Computed values

tetragonal intermetallic NbAu₃ (space group No. 123); WC; N(E) within ~0.2 eV of EF: 0.570 states/eV per atom; average vF: 6.018 10⁵ m/s